{"compound": "FeB-type MnB", "space_group": "Pnma, no. 62", "system": "biaxially strained by +4.5% in the (001) plane, cell otherwise fixed", "method": "SevenNet-0 (machine-learned potential)", "E_strain [meV per atom]": 43.90, "direction-averaged in-plane stress σip (positive for tension) [GPa]": 18.19}